We ran PBEsol, for the best-conducting or the mean polarisation on cubic LiMgIrGe (space group F-43m) (wavelength: 532, thickness: 10) (remark: above a zero of ε1 at 1.98 eV that is too damped to count) and found that its first plasmon energy Ep (best-conducting or mean polarisation) is 18.18 eV.

When orthorhombic Ca2MgP2 (space group Cmc2_1) is calculated with r2SCAN+rVV10, the atomic volume is 23.3 Å³ per atom.